Computed values

low-density a-InGaZnO₄ model with ρ = 4.75 g·cm⁻³, Ga atom (bonded to 4 O; 3.62 Å from the defect) at an O vacancy (charge +2; the missing O was bonded to 2 In and 2 Zn; nearest metals Zn at 1.9 Å, Zn at 2.3 Å, In at 2.3 Å, In at 3.0 Å and Zn at 3.3 Å)
functional: r2SCAN meta-GGA
remark: such values missed their lab check; a learned potential made the glass; the structure isn't a minimum in HSE06; includes a lasting rearrangement of the glass
⁷¹Ga quadrupolar coupling constant C_Q: 27.1 MHz
asymmetry parameter η of the electric field gradient tensor: 0.26